Formula & Space group & Theory & Result \\
\hline
Bi2OCl2F2 & C2/m & r2SCAN+rVV10 & E$_f$ -1.86 eV per atom \\
ordered Hg$_2$Br$_{0.75}$Cl$_{0.25}$ & Cm, #8 & r2SCAN+D3 & E$_f$ -0.36 eV per atom \\
LaRhI & P$\bar{3}$m1, #164 & vdW-DF-cx & E$_f$ -1.06 eV per atom \\
CaIr$_4$B$_4$ & P4$_2$/n, #86 & DFT-PBE & density ρ 12.19 g/cc; decomposition energy ΔE$_d$ (compound minus competing phases) -14 meV/atom; cohesion energy 6.74 eV per atom; D(E$_F$) 0.54 per eV per atom \\